r2SCAN+rVV10 gives Ba2CePaSb4 (P2/m) a net magnetization of 0.00 Bohr magnetons per atom.
r2SCAN+U predicts that tetragonal LaNiO3 (P4/mbm, #127) has a net magnetization of 0.20 Bohr magnetons per atom.